First-principles data

formula & system & method & remark & result \\
\hline
a-Ge–Sb–Te (30 at.% Ge, 36 at.% Sb and 34 at.% Te) & - & r²SCAN+rVV10 & a learned potential made the glass; this method failed its lab check; its conductivities tend to be low & kAF (T = 100 K) 0.147 W/(m·K); kAF (T = 150 K) 0.153 W/(m·K); kAF (T = 200 K) 0.155 W/(m·K); kAF (T = 250 K) 0.156 W/(m·K); kAF (T = 400 K) 0.158 W/(m·K); kAF (T = 500 K) 0.158 W/(m·K) \\
amorphous ZrO2 & Pt on Zr's site & HSE06 hybrid DFT & this method missed its lab check; a learned potential made the glass; often inside a band & spread (1σ) across sites of the vertical defect level above Ev for charge -3 to -4 0.34 eV \\
a-Sn0.74Si0.1Al0.09W0.07Ox & - & r²SCAN+rVV10 & a learned potential made the glass; this method failed its lab check; its conductivities tend to be low & diffuson thermal conductivity (Allen-Feldman) at 300 K 0.680 W/(m·K); 300 K thermal diffusivity 0.296 mm²/s \\
a-Si–Te (41 at.% Si and 59 at.% Te) & - & r2SCAN meta-GGA & a learned potential made the glass & static dielectric constant ε0 11.785 \\
a-B–C–N (35 at.% B, 56 at.% C and 9 at.% N, density 2.720 g/cm³) & - & r²SCAN+rVV10 & a learned potential made the glass; this method failed its lab check; its conductivities tend to be low & diffuson thermal conductivity (Allen-Feldman) at 300 K 1.96 W/(m·K); 300 K thermal diffusivity 0.855 mm²/s \\
a-Ge–As–Sb–Te (41 at.% Ge, 20 at.% As, 8 at.% Sb and 31 at.% Te) & - & r²SCAN+rVV10 & a learned potential made the glass; this method failed its lab check; its conductivities tend to be low & kAF (T = 600 K) 0.174 W/(m·K) \\
amorphous hafnium aluminum oxynitride (Hf0.7Al0.3O0.74N0.74) & - & r²SCAN+rVV10 & a learned potential made the glass & mass density ρm 8.46 g cm⁻³ \\
a-Si–Sb–Se (19 at.% Si, 27 at.% Sb and 54 at.% Se) & - & r²SCAN+rVV10 & a learned potential made the glass & harmonic specific heat at 100 K 0.202 J g⁻¹ K⁻¹; harmonic specific heat at 150 K 0.241 J g⁻¹ K⁻¹; harmonic specific heat at 200 K 0.263 J g⁻¹ K⁻¹; harmonic specific heat at 250 K 0.276 J g⁻¹ K⁻¹; harmonic specific heat at 300 K 0.285 J g⁻¹ K⁻¹; harmonic specific heat at 400 K 0.294 J g⁻¹ K⁻¹ \\
a-B0.44Si0.25Ge0.23P0.08Ox & - & r2SCAN meta-GGA & a learned potential made the glass & static dielectric constant ε0 4.308 \\
amorphous La2O3 & Hf on La's site, mean over sites & HSE06 hybrid DFT & this method failed its lab check; a learned potential made the glass; only 1 of 5 sites gave a value & effective on-site correlation energy U at charge 0 0.13 eV \\
amorphous Si65Na22Ba13 oxide & - & r²SCAN+rVV10 & a learned potential made the glass & mass density ρm 2.85 g cm⁻³ \\
a-Al0.31Ti0.24B0.23Si0.22Ox & - & r²SCAN+rVV10 & a learned potential made the glass & dens. 2.708 g cm⁻³; Young's modulus 76.998 GPa; average cation CN 4.100; avg. bond length 1.704 Å; formation energy per atom -2.994 eV/atom \\
a-Hf0.45Y0.28Al0.27Ox & - & r²SCAN+rVV10 & a learned potential made the glass & harmonic specific heat at 100 K 0.144 J g⁻¹ K⁻¹; harmonic specific heat at 150 K 0.219 J g⁻¹ K⁻¹; harmonic specific heat at 200 K 0.280 J g⁻¹ K⁻¹; harmonic specific heat at 250 K 0.326 J g⁻¹ K⁻¹; harmonic specific heat at 300 K 0.360 J g⁻¹ K⁻¹; harmonic specific heat at 400 K 0.404 J g⁻¹ K⁻¹ \\
amorphous Ta59Y22La19 oxide & - & r²SCAN+rVV10 & a learned potential made the glass & harmonic specific heat at 500 K 0.369 J g⁻¹ K⁻¹; harmonic specific heat at 600 K 0.381 J g⁻¹ K⁻¹ \\
a-Si0.68Al0.18P0.14Ox & - & r²SCAN+rVV10 & a learned potential made the glass; this method failed its lab check; its conductivities tend to be low & diffuson thermal conductivity (Allen-Feldman) at 300 K 0.877 W/(m·K); 300 K thermal diffusivity 0.515 mm²/s \\
a-Ga–As–Te–Se (12 at.% Ga, 37 at.% As, 28.1 at.% Te and 22.9 at.% Se) & - & HSE06 hybrid DFT & a learned potential made the glass & theoretical bandgap without tail states 1.623 eV \\